{"compound": "Ge on Si's site with added H near the interface of nitrided SiO2 on the polar faces of 4H-SiC", "system": "3.2 Å into the 4H-SiC from interface 1, the Si face, (0001), of 4H-SiC against nitrided SiO2", "method": "hybrid DFT (HSE06)", "remark": "one site in one model; not checked against measurements", "E_b (positive = bound) vs. H_i at 4.9 Å depth in 4H-SiC, E_F = E_VBM of 4H-SiC [eV]": 0.45, "binding energy (bound if positive) versus interstitial H at a depth of 4.9 Å in 4H-SiC, Fermi energy at mid-gap of 4H-SiC [eV]": 0.45, "binding energy (positive if bound) relative to interstitial H 4.9 Å into the 4H-SiC, Fermi level at the CBM of 4H-SiC [eV]": -0.05}